Computed values

| formula | symmetry | method | result |
|---|---|---|---|
| CSiTiV | P-3m1, no. 164 | DFT (r2SCAN) | formation energy per atom -0.75 eV/atom |
| intermetallic Pt2Pd2Ag | C2/m, no. 12 | r2SCAN+SOC | DOS near E_F (about ±0.4 eV) 1.274 states/eV per atom |